DFT results

According to ωB97M-V//r2SCAN+rVV10 with a CCSD(T) cluster correction, the etch step (*O)3Si(OH) + HF(g) → (*O)3SiF + H2O(g) (HF replacing OH) on OH-covered amorphous SiO2 (4.1 nm⁻²) (at a site where one Si atom starts bonded to O at 1.60, O at 1.63, O at 1.64, O at 1.64 Å, 1.45 nm² cell) (remark: r2SCAN+rVV10 missed its lab check on barriers; one patch of a glass that a learned potential made; one site of one small amorphous model; the surface is metastable, as it has a lower form) has an E(TS) − E(adsorbed state) of 1.39 eV, a transition state energy with respect to the separated reactants of 0.92 eV and a reverse activation barrier relative to the adsorbed products of 1.45 eV.
According to r2SCAN+rVV10, the reaction Si-H* + SiH3Cl → Si-SiH2Cl* + H2 on Si(110) at 1 ML H coverage (one H on every top-layer Si) (1.25 nm² cell) (remark: this method missed its lab check on barriers) has a surface reaction barrier starting from the adsorbed state of 2.13 eV and an ETS relative to the separated reactants of 1.92 eV.